otherwise Cl-covered Ge(001)-2×1, reaction SnH4(g) → SnH3* + H* (dissociative adsorption) at the two atoms of one dimer (bare Ge and bare Ge), 2.56 nm² cell by transition-state theory on RPBE//r2SCAN+rVV10 (remark: r2SCAN+rVV10 missed its lab check on barriers) => log10(k/s⁻¹) from the adsorbed state at 300 °C 9.8, log10(k/s⁻¹) from the adsorbed state at 400 °C 10.2, log10(k/s⁻¹) from the adsorbed state at 500 °C 10.4
(101)-oriented alpha-cristobalite SiO2 with a silanol number of 4.9 OH/nm2 (all single silanols), reaction O-Si(SiCl3)Cl(OH)* + H2O → O-Si(SiCl3)(OH)2* + HCl (co-reactant's ligand exchange; following O-H* + Si2Cl6 → O-Si(SiCl3)Cl2* + HCl and then O-Si(SiCl3)Cl2* + H2O → O-Si(SiCl3)Cl(OH)* + HCl; the grafted Si is bonded to one O of the surface; SiCl3 = trichlorosilyl), A_cell = 1.63 nm² by transition-state theory on HSE06-D3(BJ)//r2SCAN+rVV10 with a ωB97M-V cluster correction (remark: r2SCAN+rVV10 missed its lab check on barriers; a higher saddle may lie on the way; a lower path may exist) => log10(k/s⁻¹) from the adsorbed state at 300 °C 0.6, log10(k/s⁻¹) from the adsorbed state at 400 °C 2.2
clean Si(001)-2×1, reaction PH2C(CH3)3(g) → PHC(CH3)3* + H* (dissociative adsorption) at facing atoms of two dimer rows (bare Si and bare Si), 2.36 nm² cell by transition-state theory on RPBE//r2SCAN+rVV10 (remark: r2SCAN+rVV10 missed its lab check on barriers; a state with two lone dangling bonds may have a lower, spin-polarized form) => log10(k/s⁻¹) from the adsorbed state at 400 °C 9.6, log10(k/s⁻¹) from the adsorbed state at 600 °C 10.4, log10(k/s⁻¹) from the adsorbed state at 800 °C 10.9, log10(k/s⁻¹) from the adsorbed state at 1000 °C 11.3
β-Si3N4(0001) with 6.0 NH2 and 6.0 NH per nm², reaction N-H* + N-Zr(C5H5)(NMe2)2* → (N)2Zr(C5H5)(NMe2)* + HNMe2 (later ligand exchange; following N-H* + ZrCp(NMe2)3 → N-Zr(C5H5)(NMe2)2* + HNMe2; the grafted Zr is bonded to one NH of the surface), 1.50 nm² cell by transition-state theory on HSE06-D3(BJ)//r2SCAN+rVV10 with a ωB97M-V cluster correction (remark: r2SCAN+rVV10 missed its lab check on barriers; may be largely strain) => base-10 logarithm of the rate constant in s⁻¹ for crossing the activation barrier at 100 °C 2.0, base-10 logarithm of the rate constant in s⁻¹ for crossing the activation barrier at 200 °C 4.2, base-10 logarithm of the rate constant in s⁻¹ for crossing the activation barrier at 300 °C 5.7, base-10 logarithm of the rate constant in s⁻¹ for crossing the activation barrier at 400 °C 6.7
otherwise H-covered Si(001)-2×1, reaction Ge2H5* → GeH* + GeH4(g) (elimination from an adsorbed fragment; the group's GeH3 leaves with one of its own H atoms) at the two atoms of one dimer (Ge-Ge2H5 and Ge-H), 2.36 nm² cell by transition-state theory on rev-vdW-DF2//r2SCAN+rVV10 (remark: not checked against measurements; the products lie above the transition state) => log10 of the rate coefficient in s⁻¹ for crossing the barrier from the path's starting point at 400 °C 3.2, log10 of the rate coefficient in s⁻¹ for crossing the barrier from the path's starting point at 600 °C 5.5, log10 of the rate coefficient in s⁻¹ for crossing the barrier from the path's starting point at 800 °C 6.9, log10 of the rate coefficient in s⁻¹ for crossing the barrier from the path's starting point at 1000 °C 7.9